Compound; Symmetry; Case; Functional; Result
monoclinic Mn2ZrTe4; C2/m, #12; -; r²SCAN+rVV10; absolute value of the spin moment μ_S at the Mn site (SOC included) 4.27 Bohr magnetons
orthorhombic Zr5B6; Cmmm, #65; -; DFT-r2SCAN; "volume scaling exponent of the magnetic moment 0.08; incompressibility K 185 GPa"
SrPaMoO6; P-31c; -; r²SCAN shifted to the HSE06 gap; "calculated excess of the optical onset over the energy gap 0.00 eV; threshold energy for direct absorption of 10 per micrometer 3.26 eV; direct optical absorption coefficient α at λ = 589 nm 3.0 per μm; ideal solar cell efficiency for a 0.5 μm thick absorber with direct absorption only 21.1 %"
triclinic CsCd2MnBr8; P-1, #2; -; r²SCAN+U+rVV10; net spin moment 0.00 Bohr magnetons per atom
trigonal BiTiRuO6; P312, #149; 99Ru nuclear gamma resonance (NGR) spectrum; DFT-r2SCAN; "Ru isomer shift relative to Ru metal 0.02 mm/s; Ru quadrupole coupling constant 0.07 mm/s; EFG V_zz (Ru) 0.92 ×10²¹ V/m²; electric field gradient asymmetry η at the ruthenium nucleus 0.11"
monoclinic SrAg3In; Cm, #8; -; DFT-r2SCAN; C46 -2.6 GPa
orthorhombic Y4Co3Ge8; Pmm2, #25; -; DFT-r2SCAN; bulk modulus 101 GPa
tetragonal PbVF5; I4/m, #87; -; DFT-HSE06; "calculated lowest direct bandgap 2.87 eV; calculated band gap with SOC 2.83 eV"
Ba2Sr2Ca3; P-1; -; DFT-r2SCAN; "C24 -0.3 GPa; C25 3.5 GPa; C26 -2.2 GPa; C34 0.2 GPa; C35 -4.2 GPa; C36 3.1 GPa"
tetragonal Tl2CdSnSe4; I-42m, #121; -; r²SCAN+rVV10; energy separation between the two highest valence bands 0.94 eV
trigonal Sc3SeBr4Cl3; P3m1, #156; -; r²SCAN+rVV10; "EFG V_zz (Cl) -6.88 ×10²¹ V/m²; electric field gradient asymmetry η at the chlorine nucleus 0.33; Cl quadrupolar coupling magnitude 13.6 MHz; highest-frequency Cl NQR line 6.92 MHz"
monoclinic YWB3; P2_1/m, #11; -; DFT-r2SCAN; "interband imaginary permittivity ε″ at 3 eV 11; interband imaginary permittivity ε″ at 5 eV 9.6"
NdNiAl; P-62m; -; DFT-r2SCAN; "Drude plasma energy ħΩ_p 3.07 eV; Fermi velocity v_F (rms) 3.07 ×10⁵ m/s; bulk resistivity × electron mean free path 18.1 ×10⁻¹⁶ Ω m²; minimum plasma frequency 2.45 eV; largest intraband plasma frequency 4.03 eV; resistivity–mean free path product along the best axis 10.8 ×10⁻¹⁶ Ω m²"
Y4CoCr3O12; P-1; -; r²SCAN+U; "effective valence band density of states (300 K) 1.5e+20 cm^-3; ΔE to next VB (same spin) 0.04 eV; magnitude of the VBM offset between spin channels 0.05 eV"
Mg3Rh2Cu; P4/mmm; -; DFT-r2SCAN; "color coordinate L* 84; a* coordinate in CIELAB color space -1; b* 6; colour coordinate C* (CIELAB) 6"
tetragonal FrAgO; I4/mmm, #139; -; r²SCAN+rVV10; calculated energy gap 1.55 eV
CrAu6Zn; P4/mmm; -; DFT-r2SCAN; ΔE_f -0.09 eV per atom
hexagonal Cs2ZrGe3O9; P6_3/m, #176; -; DFT-r2SCAN; "average QTAIM atomic volume of Cs 34.5 Å^3; average QTAIM atomic volume of Zr 10.1 Å^3; average QTAIM atomic volume of Ge 7.9 Å^3; average QTAIM atomic volume of O 16.6 Å^3"
tetragonal ZnF2 (zinc fluoride); P4_2/nmc, #137; -; DFT-r2SCAN; "in-plane electron effective mass m*_ab 0.44 mₑ; conduction-band effective mass along c 0.46 mₑ"
V4O5(AsO4)2; P1; -; r²SCAN shifted to the HSE06 gap; "refractive index at 589 nm in a direction 47° from the b axis 2.25; refractive index at 589 nm at 35° to the c axis 2.37; refractive index at 589 nm in a direction 49° from the b axis 2.51"
tetragonal Ca2YbSbBr3; P4/mmm, #123; -; DFT-r2SCAN; E_g (r2SCAN, no SOC) 0.31 eV
ZrTi2S; Pnma; -; DFT-r2SCAN; "Drude plasma energy ħΩ_p 2.14 eV; Fermi velocity v_F (rms) 2.39 ×10⁵ m/s; bulk resistivity × electron mean free path 27.1 ×10⁻¹⁶ Ω m²; minimum plasma frequency 2.10 eV; largest intraband plasma frequency 2.20 eV; resistivity–mean free path product along the best axis 26.0 ×10⁻¹⁶ Ω m²"
C8H16MnN8O6; P21/c; -; r²SCAN+rVV10 shifted to the HSE06 gap; "RI (long-wavelength limit) 1.66; electronic part of the relative permittivity (ε_el) 2.75; real part of the complex refractive index at 589 nm 1.69; long-wavelength Δn 0.322; double refraction for 589 nm light 0.353; constringence 32"
monoclinic LaCo3P2; C2/m, #12; -; DFT-r2SCAN; ΔE_f -0.75 eV per atom